{"formula": "α-cristobalite SiO2(101) surface with 4.9 single silanol groups per nm²", "case": "band of the C-O stretch of O bonded to C and Hf (mixed with the Si-O stretch of O bonded to Hf and Si; the lower in wavenumber of 2 such; one mode per cell) at the reacting site after the step O-HfCl3* + iPrOH → O-HfCl2(OiPr)* + HCl (earlier: HfCl4 binds at O-H and loses Cl as HCl), in-plane cell area of 1.6 nm²", "xc": "rev-vdW-DF2", "remark": "not checked against measurements; the product may have lower forms", "per-cell infrared absorption intensity for light polarized normal to the surface [km/mol]": 270}
{"formula": "a-InGaZnO4 terminated by OH at an areal density of 6.9 nm⁻²", "case": "band of the O-H stretch of hydrogen-bonded OH bonded to Ga and In (one mode per cell) at the reacting site after the step O-H* + HfCl4 → O-HfCl3* + HCl, in-plane cell area of 1.2 nm²", "xc": "DFT (PBEsol)", "remark": "not checked against measurements; one small patch, and a learned potential made the glass; the product may have lower forms", "per-cell infrared absorption intensity for light polarized normal to the surface [km/mol]": 19}
{"formula": "Si(110) covered with hydrogen except at the reacting site", "case": "band of the umbrella of CH3 bonded to Si (one mode per cell) at the reacting site after the step SiH3CH3(g) → SiH2CH3* + H* (at two bonded surface atoms (bare Ge and bare Ge)), in-plane cell area of 1.3 nm²", "xc": "DFT (PBEsol)", "remark": "not checked against measurements; the product may have lower forms; rough, from few k-points", "infrared intensity per cell, sum of the two in-plane polarizations [km/mol]": 3.8}
{"formula": "Ru(0001) (clean)", "case": "band of the symmetric Ru-Ti stretch of Ti bonded to two Cl and four Ru (mixed with the symmetric Ti-Cl stretch of Cl bonded to Ru and Ti; one mode per cell) at the reacting site before the step TiCl2* → TiCl* + Cl* (earlier: TiCl4 dissociates at its bond to Cl, then the fragment gives Cl to the face), in-plane cell area of 1.0 nm²", "xc": "r2SCAN+rVV10", "remark": "not checked against measurements", "per-cell infrared absorption intensity for light polarized normal to the surface [km/mol]": 12}
{"formula": "amorphous Si3N4 surface terminated with 4.3 NH2 and 4.3 NH groups per nm²", "case": "band of the antisymmetric C-H stretch of CH3 bonded to N (the highest in wavenumber of 3 such; 2 modes per cell) at the reacting site after the step N-H* + Hf(NMe2)4 → N-Hf(NMe2)3* + HNMe2, in-plane cell area of 1.2 nm²", "xc": "DFT (PBEsol)", "remark": "not checked against measurements; one small patch, and a learned potential made the glass; the product may have lower forms; rough, from few k-points", "infrared intensity per cell, sum of the two in-plane polarizations [km/mol]": 74}
{"formula": "(-111) facet of monoclinic HfO2 hydroxylated to 2.3 terminal and 2.3 bridging OH sites per nm²", "case": "band of the umbrella of CH3 bonded to C (2 modes per cell) at the reacting site after the step O-H* + GaEt3 → O-GaEt2* + C2H6, in-plane cell area of 1.3 nm²", "xc": "DFT (PBEsol)", "remark": "not checked against measurements; the product may have lower forms", "per-cell infrared absorption intensity for light polarized normal to the surface [km/mol]": 0.4}
{"formula": "Mo(110) (clean)", "case": "band of the skeletal bend at CH bonded to two C and Co (mixed with the antisymmetric Co-C stretch of CH bonded to two C and Co; 2 modes per cell) at the reacting site after the step CoCp(CO)2 → Co(C5H5)(CO)* + CO*, in-plane cell area of 1.1 nm²", "xc": "r2SCAN+rVV10", "remark": "not checked against measurements; the product may have lower forms", "per-cell infrared absorption intensity for light polarized normal to the surface [km/mol]": 2.2}
{"formula": "otherwise clean Si0.75Ge0.25(001)-2×1", "case": "band of the bend of SiH bonded to three Si (2 modes per cell) at the reacting site before the step Cl* + H* → HCl(g) (at neighbouring atoms of two dimers in one row (Si-Cl and Si-H)), in-plane cell area of 2.4 nm²", "xc": "DFT (PBEsol)", "remark": "not checked against measurements; rough, from few k-points", "infrared intensity per cell, sum of the two in-plane polarizations [km/mol]": 790}
{"formula": "hydroxylated α-Al2O3(1-102) with terminal and bridging OH densities of 4.1 and 4.1 nm⁻²", "case": "band of the umbrella of CH3 bonded to Si (3 modes per cell) at the reacting site after the step O-H* + SiMe3(NMe2) → O-SiMe3* + HNMe2, in-plane cell area of 1.2 nm²", "xc": "rev-vdW-DF2", "remark": "not checked against measurements; the product may have lower forms", "per-cell infrared absorption intensity for light polarized normal to the surface [km/mol]": 12}